DFT results

crystal	case	theory	remark	result
the aqueous cleavage of the Si-O bond of Si-OH at a corner of the cube Si8O12, whose other corners bear H (a cluster model of SiO2) by HF	3 further explicit waters, etchant at 1 mol/L, associative path	LC-ωPBE-D3(BJ)/SMD//B3LYP-D4	this method missed its lab check; the change with temperature is unreliable	base-10 logarithm of the per-bond Eyring rate in s⁻¹ at 80 °C and an etchant concentration of 1 mol L⁻¹ 3.7
the aqueous cleavage of the Si-H bond of Si(OSiH3)(SiH3)2-H (a cluster model of silicon's native oxide) by HF	3 further explicit waters, etchant at 1 mol/L, associative path	LC-ωPBE-D3(BJ)/SMD//B3LYP-D4	this method missed its lab check; the change with temperature is unreliable	base-10 logarithm of the per-bond Eyring rate in s⁻¹ at 80 °C and an etchant concentration of 1 mol L⁻¹ 0.3
the aqueous oxidation of the Ga-P bond of Ga(OH)2(H2O)-PH2 (a cluster model of GaP) by Br2	3 further explicit waters, etchant at 1 mol/L, multistep oxidation	r2SCAN-D4/SMD//B3LYP-D4	this method missed its lab check; the change with temperature is unreliable; rough, as its top isn't a saddle; the metal has fewer neighbors than in many solids, so may react far more easily than its film; the metal may hold too few waters; ωB97M-V's barriers on metals are below measured ones	base-10 logarithm of the per-bond Eyring rate in s⁻¹ at 80 °C and an etchant concentration of 1 mol L⁻¹ 11.0
aqueous reaction of H3PO4 with Si(NHSiH3)2(NH2)–NH2 (a molecular model of silicon nitride) to cleave the Si–N linkage	associative pathway, 3 additional explicit waters, etchant concentration 1 mol/L	PBE0-D3(BJ)/SMD//B3LYP-D4	this method missed its lab check; the change with temperature is unreliable; ωB97M-V's Si-N barriers are far below those from measured etch rates	base-10 logarithm of the per-bond Eyring rate in s⁻¹ at 80 °C and an etchant concentration of 1 mol L⁻¹ 8.7; base-10 logarithm of the per-bond Eyring rate in s⁻¹ at 160 °C and an etchant concentration of 1 mol L⁻¹ 7.8
aqueous cleavage of the B-O bond of B(OH)2-OPO(OH)2 (a cluster model of borophosphosilicate glass) by water (helped by H3PO4)	associative pathway, 3 additional explicit waters, etchant concentration 1 mol/L	r2SCAN-D4/SMD//B3LYP-D4	this method missed its lab check; the change with temperature is unreliable	base-10 logarithm of the per-bond Eyring rate in s⁻¹ at 80 °C and an etchant concentration of 1 mol L⁻¹ 8.5; base-10 logarithm of the per-bond Eyring rate in s⁻¹ at 160 °C and an etchant concentration of 1 mol L⁻¹ 8.1
reaction of NH2OH, via its O atom, with the SiO2 cluster model SiF3-OSi(OH)3 that breaks the Si–O bond in aqueous solution	associative pathway, 3 additional explicit waters, etchant concentration 1 mol/L	r2SCAN-D4/SMD//B3LYP-D4	this method missed its lab check; the change with temperature is unreliable; a lower path may exist	base-10 logarithm of the per-bond Eyring rate in s⁻¹ at 80 °C and an etchant concentration of 1 mol L⁻¹ 6.8
the aqueous cleavage of the Si-O bond of Si(C(CH3)3)(OH)2-OSiH3 (a cluster model of a low-k film or a silane's monolayer) by F⁻	3 further explicit waters, etchant at 1 mol/L, associative path	r2SCAN-D4/SMD//B3LYP-D4	this method missed its lab check; the change with temperature is unreliable	base-10 logarithm of the per-bond Eyring rate in s⁻¹ at 80 °C and an etchant concentration of 1 mol L⁻¹ -0.4
aqueous Ge–Si oxidation reaction between H2SO5 and the Ge(SiH3)(OH)2–SiH3 molecular cluster model of SiGe	stepwise oxidation by 1 molar preassociated etchant with 3 added explicit waters	LC-ωPBE-D3(BJ)/SMD//B3LYP-D4	this method missed its lab check; the change with temperature is unreliable; a lower path may exist; ωB97M-V's barriers for Ge and SiGe are far above those from measured etch rates	base-10 logarithm of the per-bond Eyring rate in s⁻¹ at 80 °C and a pre-associated etchant concentration of 1 mol L⁻¹ -5.2; base-10 logarithm of the per-bond Eyring rate in s⁻¹ at 130 °C and a pre-associated etchant concentration of 1 mol L⁻¹ -4.1